First-principles data

We ran r2SCAN+rVV10 on the band of the Si-H stretch of SiH2 bonded to N and O (the lower in wavenumber of 2 such; one mode per cell) at the reacting site before the step O-SiH2(NEt2)* + H2O → O-SiH2(OH)* + HNEt2 (earlier: SiH2(NEt2)2 binds at O-H and loses NEt2 as HNEt2) on amorphous InGaZnO4 with 6.9 OH/nm² (1.2 nm² per periodic cell) (remark: one small patch, and a learned potential made the glass) and found that its mean bond length ⟨r⟩ of the stretching bonds is 1.497 angstrom and its axial component of the bond's Cartesian interatomic force constant is 14.5 eV/Å². When magnesium- and vanadium-codoped wurtzite AlN, with 25% and 12.5% of cation sites occupied, respectively (σ = 0, Al30Mg12V6N48 SQS (one configuration), lowest path found for P reversal of 48 f.u., no constraint on the path) is calculated with DFT (LDA) (remark: not checked against measurements), the barrier height for polarization switching is 68.1 meV per formula unit. We ran optB88-vdW//rev-vdW-DF2 on the transfer of one hydrogen atom from CoH(PF3)4* to the surface, leaving Co(PF3)4*, on CoSi(100) (Co/Si-terminated, 2.6 preadsorbed PF3/nm²) (slab cell with a surface area of 1.56 nm²) (remark: the same calculation in rev-vdW-DF2 missed its lab check on clean surfaces' barriers; the clean surface's value is doubtful) and found that its E_TS(covered) − E_TS(clean), both relative to the gas phase is 0.19 eV. When the reaction cyclo[CCHCHCHCH]* → cyclo[CCCHCHCH]* + H* on Si-terminated PtSi(011) (axes b < a < c) precovered with 12.7 Pt per nm² (slab cell with a surface area of 1.58 nm²) is calculated with rev-vdW-DF2 (remark: this method missed its lab check on clean surfaces' barriers; the layer has a lower arrangement that the search missed; the surface itself rearranges; counts from the reactant's rearranged layer; the top may be too high, as its layer is in a higher form than the reactant's; the layer is metastable), the E_TS(covered) − E_TS(clean), both relative to the gas phase is -0.15 eV. When an O vacancy near the interface of orthorhombic HfO2(100) on amorphous Al2O3 (1.3 Å into the amorphous Al2O3 from interface 1, at a site bonded to 3 Al) is calculated with DFT-r2SCAN (remark: one site in one model; shallow levels aren't counted; includes a wider rearrangement of the stack; a lower structure may be missing), the equilibrium defect charge state for E_F at the orthorhombic HfO2 VBM is 2 e and the preferred charge state with E_F at the bottom of the conduction band of orthorhombic HfO2 is 0.00 e. We ran PBEsol ΔSCF on r2SCAN+rVV10 geometries on a surface Ge atom (bonded to 2 Ge, and to O of the adsorbate; 0.8 Å below the adsorbate-free surface's top heavy atom) beside adsorbed atomic O on clean Ge(100)-p(2×2) with buckled dimers (adsorbate coverage of 0.78 per nm²) (remark: a 3p hole stands in for the 3d one; a bond of the surface opens; less sure, as electrons probably drifted into a level that the hole pulls down) and found that its Ge 3d5/2 core-level binding energy (CLBE, from the surface's pre-adsorption vacuum level, aligned to one measured peak) is 34.42 eV and its ΔBE(Ge 3d5/2) vs. the substrate peak is 0.60 eV. We ran DFT-r2SCAN on the K interstitial in c-boron nitride and found that its Bader charge of the K atom in charge state +1 is 0.35 e. We ran DFT-HSE06 on the Ni interstitial in hafnon (hafnium orthosilicate) (in the energetically most favorable arrangement on its migration route) (remark: not checked against measurements) and found that its relaxation volume ΔV_rel of the +2 charge state, Fermi energy at the valence band edge is 7.7 Å^3 and its Ω_rel for q = +2 with E_F at the conduction-band minimum is 15.6 Å^3. We ran rev-vdW-DF2 on (CH3)3SiCl adsorbed on the clean ZrN(100) surface (non-dissociative adsorption, θ = 0.73 nm⁻²) (remark: the program warned about an electronic state; at best metastable, as a reacted form is lower in r2SCAN+rVV10) and found that its shortest bond from adsorbate Cl to surface Zr is 2.89 angstrom. We ran DFT-r2SCAN on an H atom (of a hydroxyl; nearest O at 0.974 and 2.07 Å; its O has Ga at 1.89 Å (which has 4 O), Ga at 2.03 Å (6 O)) at interstitial H (charge +1; as a hydroxyl; nearest metals Ga at 2.3 Å, Ga at 2.5 Å, Ga at 2.5 Å, Ga at 2.7 Å and Ga at 3.2 Å) in amorphous indium gallium oxide with an atomic In:Ga ratio of 1:5 (remark: such values missed their lab check, which had only other elements; a learned potential made the glass) and found that its electric quadrupole coupling constant C_Q of the ²H nucleus is 0.265 MHz and its electric-field-gradient (EFG) asymmetry η is 0.10. When C on Al's site next to C on Al's site in α-Al2O3 (R-3c) (charge +4, Ci symmetry, local vibrational mode: the highest of 6, shared by the defect's C and C) is calculated with DFT-r2SCAN, the fractional contribution of one of the defect's two carbon atoms to the kinetic energy of the mode is 0.39, the fraction of the mode's kinetic energy on the other of the two defect C atoms is 0.34, the fraction of the mode's kinetic energy on an O atom 1.26 Å from the defect's C (larger fraction of 2 such atoms) is 0.13, the fraction of the mode's kinetic energy on an O atom 1.26 Å from the defect's C (smaller fraction of 2 such atoms) is 0.11 and the angle of the mode eigenvector to the crystallographic c axis at one of the defect's two carbon atoms is 85 °. When the gas-phase ligand exchange Ru(CH3)Cp(CO)2 + SiH3N(CH3)2 → Ru(N(CH3)2)Cp(CO)2 + SiH3CH3 is calculated with transition-state theory with Eckart tunneling on r2SCAN-D4//ωB97X-D3(BJ) (remark: not checked against measurements), the log10 k_HPL at 100 °C (k in cm³/molecule/s) is -49.5, the log10 k_HPL at 200 °C (k in cm³/molecule/s) is -42.6, the log10 k_HPL at 300 °C (k in cm³/molecule/s) is -38.0 and the log10 k_HPL at 400 °C (k in cm³/molecule/s) is -34.8. When an O atom (bonded to 1 In and 3 Zn at 1.93 to 2.22 Å) in a-In–Ga–Zn–O with cation ratio In:Ga:Zn = 2:1:3 (quenched structure 5, no defects) is calculated with HSE06 on r2SCAN geometries (remark: such values missed their lab check; a learned potential made the glass), the oxygen-17 quadrupolar coupling C_Q is -1.72 MHz. When a K atom occupying a Si lattice site in 4H-carborundum (4H, site Si_k, q = +1, 2S = 2, n_def = 1 × 10²⁰ cm⁻³, no phonon-carrier scattering) is calculated with r2SCAN + T-matrix and Boltzmann transport (remark: this method missed its lab check on dopants that give free carriers; the defect's scattering is probably a little low; leaves out scattering by the defect's spin or reorientation), the κ_L (⊥ c, 300 K) is 169 W/(m K) and the lattice thermal conductivity along the c axis at 300 K is 149 W/(m K). We ran DFT-r2SCAN on Al3Sc (Pm-3m) (L12 structure, in shear on (001) along [100], other stresses relaxed) and found that its lowest vibrational frequency of a small supercell strained 17.5% in shear (rigid translations removed, imaginary shown as negative) is 2.14 THz and its lowest vibrational frequency of a small supercell strained 21% in shear (rigid translations removed, imaginary shown as negative) is 1.32 THz. We ran r2SCAN+rVV10 on the etch step (*N)2(*NH)Si(NH2) + HF(g) + NH3(g) → (*N)2(*NH)SiF + NH3(g) + NH3(g) (HF replacing NH2, with NH3 as the proton's relay) on a-Si3N4 with 4.3 NH2/nm² and 4.3 NH/nm² (reacting Si initially has N nearest neighbors at 1.71, 1.71, 1.81 and 1.85 Å and loses its bond to the one at 1.71 Å, 1.16 nm² cell) (remark: this method missed its lab check on barriers; its edge-sharing tetrahedra may be unusually reactive; one patch of a glass that a learned potential made; one site of one small amorphous model; the surface is metastable, as it has a lower form) and found that its ΔE‡ measured from the separated reactants is -0.53 eV and its E(TS) − E(adsorbed products) is 1.25 eV. We ran r2SCAN ΔSCF on a Mo atom occupying a Ga lattice site in zincblende gallium(III) arsenide (charge -1, atom: Ga with 4 As at 2.45 to 2.46 Å, 4.0 Å from the defect) (remark: such values missed their lab check, which had only other elements; one k-point can split like atoms by about 0.3 eV) and found that its change in gallium 2p binding energy from its perfect-crystal value is -0.41 eV, its Ga 2p initial-state CLS vs. defect-free bulk is -0.31 eV and its ΔE_B(Ga 2p) due to final-state effects (vs. the pristine host) is -0.10 eV. When the B_C–H complex near the interface between SiO2 and the polar faces of 4H-SiC (distance from interface 1 3.8 Å, within 4H-SiC, (0001) Si-face in contact with SiO2) is calculated with DFT-r2SCAN (remark: one site in one model; a metastable level in HSE06; the passivant doesn't stay bonded at the defect; the same calculation in HSE06 missed its lab check), the E(-1/-2) − E_V in terms of the 4H-SiC valence band edge is 1.88 eV. We ran r2SCAN+rVV10//rev-vdW-DF2 on the dissociation of adsorbed O2 into 2 O adatoms on Ir(111) at a Cp coverage of 1.2 nm⁻² (slab cell with a surface area of 1.61 nm²) (remark: the same calculation in rev-vdW-DF2 missed its lab check on clean surfaces' barriers) and found that its E_TS − E_IS, with the adsorbed reactant as initial state is 0.21 eV and its E_TS − E(separately adsorbed products) is 2.68 eV. When one Au adatom at the triangular-microfaceted B step of the Ti(0001) surface is calculated with transition-state theory on PBEsol (remark: the same calculation in r2SCAN+rVV10 missed its lab check on barriers), the rate constant k(25 °C) per path for terrace hops is 6.1e+10 s⁻¹. We ran ωB97M-V//PBE0-D3(BJ) on the gas-phase reaction Mg(Me-amd)2 + H2O → Mg(OH)(Me-amd) + HMe-amd (Me-amd: N,N'-dimethylacetamidinato) (remark: not checked against measurements; the saddle lies below the separated products; the reactants first form a complex; the barrier from the reactants' complex may be much higher) and found that its Gibbs free energy of activation at 298 K and 1 bar (one step, relative to separated reactants) is 1 kJ/mol, its Gibbs free energy of activation at 500 K and 1 bar (one step, relative to separated reactants) is 31 kJ/mol and its Gibbs free energy of activation at 700 K and 1 bar (one step, relative to separated reactants) is 61 kJ/mol. When a Ga atom (bonded to 4 O and 1 H; to 6 O without the defect; 1.74 Å from the defect) at an O vacancy with one H 3.6 Å away (charge -1; as H on metal; the missing O was bonded to 2 In, 1 Ga and 1 Zn; the metals nearest to the vacant site are Zn at 1.8 Å, In at 1.8 Å, Zn at 2.5 Å, In at 2.7 Å and In at 3.5 Å) in amorphous In-Ga-Zn oxide (In:Ga:Zn = 4:1:1) is calculated with DFT-r2SCAN (remark: not checked against measurements; a learned potential made the glass; it may ionize in a larger cell; metals trap two of the electrons, and in HSE06 such forms are almost never as stable as charge +1; without the cell's charged background, about 0.2 eV higher per unit of positive charge; with the core hole its sign may differ), the Ga 1s BE shift (initial state only) vs. mean Ga BE of the defect-free film is -0.07 eV and the initial-state contribution to the Ga 1s binding energy shift, referenced to the same atom with no defect present is 0.07 eV. When an extra Rh atom in PSG with P:Si = 1:8 (ensemble mean over amorphous models, lowest-energy site in each) is calculated with HSE06 on r2SCAN geometries (remark: not checked against measurements; the glass is a bond-switching model; inside a band), the (+3/+2) CTL above the VBM is -0.40 eV. When a Tc atom occupying a Ga lattice site in wurtzite gallium(III) nitride (P63mc, #186) (charge +2, spin 1, about C3v symmetry, nucleus: N with 1 Tc at 1.92 Å and 3 Ga at 2.03 Å, 1.92 Å from the atom with the most spin) is calculated with DD-PBE0 on HSE06 geometries, the isotropic ¹⁴N hfcc is -0.91 MHz, the ¹⁴N dipolar HFCC A_dip (A∥ = A_iso + 2A_dip) is -1.71 MHz, the quadrupolar coupling constant C_Q for nitrogen-14 is 0.66 MHz and the integrated spin magnetization in the atom's Voronoi volume is 0.100 electrons. When α-Ga2O3 (R-3c) with W on 6.25% of the Ga sites (2.6×10²¹ cm⁻³) (periodic array of neutral dopants, at the undoped r2SCAN lattice, no spin-orbit coupling) is calculated with HSE06 on r2SCAN geometries (remark: not checked against measurements), the theoretical mean height above the valence band edge of the majority-spin impurity band in the forbidden gap is 3.72 eV, the theoretical in-gap impurity band minimum above the VBM (majority spin) is 3.65 eV, the theoretical height of the majority-spin in-gap dopant band top above the VB edge is 3.85 eV, the occupancy of the majority-spin in-gap impurity band is 100 %, the W character of the majority-spin in-gap impurity band is 78 % and the projection of the spin-up (majority) in-gap impurity band onto the atoms adjacent to W is 13 %. We ran HSE06 on r2SCAN geometries on ZnO (P63mc) with Ge on 6.25% of the Zn sites (2.6×10²¹ cm⁻³) (periodic array of neutral dopants, at the undoped r2SCAN lattice, site symmetry m, no spin-orbit coupling) (remark: not checked against measurements) and found that its VBM shift upon doping, with host-core alignment is -0.072 eV, its band-unfolding weight of the VBM state is 67 % and its fraction of the valence band edge state on germanium is 0.5 %. When HfO2, tetragonal, S.G. P42/nmc, cation sites 6.25% Mg and 12.5% Nb (fully relaxed, single Hf26Nb4Mg2O64 SQS) is calculated with r2SCAN+rVV10 (remark: this method missed its lab check; the tetragonal cell is distorted, and is tetragonal only on average; the cell is held, and may deform if free), the mean static k value at fixed strain is 44.7, the ε_min^S (static, smallest principal value) is 18.4, the intermediate principal value of the clamped static dielectric tensor is 56.3 and the largest principal static ε_r at constant strain is 59.5. When H interstitial in amorphous In-Ga-Zn-O (In:Ga:Zn = 2:3:1) (simulation cell of 174 atoms, sample ID 6, Fermi level at the conduction band bottom, energies vs. ½H2) is calculated with DD-PBE0 (remark: a learned potential made the glass; not checked against measurements), the site-minimum formation energy, charge +1 is -0.59 eV. We ran DFT-HSE06 on Al on Zr's site next to N on O's site in HfZrO4 (Pc) (polar orthorhombic phase, Hf and Zr in alternate (001) planes, charge +3, spin 1/2, on the O site with 1 Hf and 2 Zr at a mean 2.11 Å, about C1 symmetry, nucleus: O with 1 N at 1.35 Å and 2 Hf at 2.22 to 2.30 Å, 1.35 Å from the atom with the most spin) and found that its ¹⁷O isotropic hyperfine coupling constant is -12.6 MHz, its anisotropic ¹⁷O hyperfine coupling constant b (A∥ = a + 2b) is -22.4 MHz, its C_Q(¹⁷O) is -13.2 MHz, its EFG asymmetry (V_xx − V_yy)/V_zz is 0.54, its integrated spin magnetization in the atom's Voronoi volume is 0.119 electrons and its s-orbital spin population in the atom's PAW sphere is 0.002 electrons. We ran DFT-r2SCAN on a Ga atom (bonded to 5 O; to 6 O without the defect; 3.78 Å from the defect) at an O vacancy (charge 0; the missing O was bonded to 4 Ga; nearest metals Ga at 2.0 Å, Ga at 2.1 Å, Ga at 2.3 Å, Ga at 2.3 Å and Ga at 3.1 Å) in Ga2O3 in the amorphous state (remark: not checked against measurements; a learned potential made the glass; with the core hole its sign may differ) and found that its Ga 1s BE shift (initial state only) vs. mean Ga BE of the defect-free film is -0.39 eV and its initial-state contribution to the Ga 1s binding energy shift, referenced to the same atom with no defect present is 0.36 eV. When an O atom (neighbours Ga at 1.85 Å (which has 4 O), Zn at 1.97 Å (4 O), Zn at 2.01 Å (4 O), Zn at 2.03 Å (3 O); 3.35 Å from the defect) at an O vacancy (charge 0; the missing O was bonded to 4 Zn; nearest metals Zn at 1.5 Å, Zn at 1.7 Å, Zn at 2.4 Å, Zn at 2.9 Å and Zn at 3.0 Å) in amorphous gallium zinc oxide with an atomic Ga:Zn ratio of 1:5 (broadening width 1 eV, energies corrected to reproduce the experimental peak in ZnO) is calculated with LAK with a full core hole on r2SCAN geometries (remark: such values missed their lab check; a learned potential made the glass; includes a lasting rearrangement of the glass), the oxygen K-edge XAS onset (0.25 Mb cross-section threshold) is 532.68 eV, the E_centroid (O K-edge XAS, 528–548 eV) is 538.60 eV, the location of the 1st of 2 maxima in the O K-edge absorption cross-section is 536.2 eV and the photon energy of O K-edge absorption peak 2 of 2 is 538.2 eV. We ran r2SCAN+rVV10 on the etch step (*GeH)(*Si)2Si(OH) + HF(g) → (*GeH)(*Si)2SiF + H2O(g) (HF replacing OH) on (OH + H)/Si0.5Ge0.5(100) (one Si–OH and one Ge–H per dimer, alternate sides of the row) (central Si, starting bonds to O/Si/Si/Ge = 1.66/2.35/2.36/2.47 Å, dissociation of the 1.66 Å bond, 1.22 nm² per cell) (remark: its k-points omit Γ, so the gap may be too wide; one random arrangement of the alloy) and found that its vacuum-aligned lowest unoccupied level of the product slab, free of gaseous products is -3.42 eV.